DFT results

Mg9CdZn10O20 (Pm) by r2SCAN+rVV10 → atomic volume 12 Å³/atom
ScGe6Te2(0001) (R-3m, #166) by DFT-r2SCAN → surface energy per unit area 0.0 J m⁻²
strontium lanthanum gallate (Cmcm, #63) by HSEsol → atomic volume 13 Å³/atom
Na2ThIr4Si4 (I4/mmm) by DFT-r2SCAN → computed bandgap 0.0 eV
La3InO6 (R-3) by DFT-r2SCAN → shear modulus 40 GPa, modulus of elasticity in tension 109 GPa
Gd16Bi2O27 (C2/m, #12) by DFT-r2SCAN → shear modulus 53 GPa, modulus of elasticity in tension 141 GPa
Cs2PtGe2(0 1 1) (P-1, #2) by r2SCAN+rVV10 → surface energy per unit area 0.4 J m⁻²
ScRu2Si2 (I4/mmm, #139) by r2SCAN+rVV10 → atomic volume 16 Å³/atom
La2Y3Ge3(10-12) (P63/mcm, #193) by DFT-r2SCAN → work function 3.1 eV
Al4SiC4 (P63mc, #186) by DFT-HSE06 → net magnetic moment μ 0.0 μ_B/atom
hafnium carbodiimide (Pbcn, #60), point defect He_i by DFT-r2SCAN (remark: in a cell of 28 atoms) → Eb of one added He atom -0.01 eV, relaxation volume of one He interstitial 5.4 Å^3
BaPb2F6 (I4/mmm, #139) by DFT-HSE06 → computed smallest direct band-gap energy Eg,dir 6.08 eV, density 6.70 g/cc, energy relative to competing phases 5 meV atom⁻¹
KBa3SiS3 (Pban, #50) by DFT-r2SCAN → computed bandgap 0.9 eV
Bi12RhTa2ReO28 (P1, #1) by DFT-HSE06 → atomic volume 15 Å³/atom
Al28SnC20 (R-3, #148) by DFT-r2SCAN → density 3.16 g/cc, E_coh 5.37 eV atom⁻¹
LaSc(BO3)2 (P21/m, #11) by DFT-r2SCAN (remark: without LO-TO splitting) → ω_max(Γ) 1391 cm^-1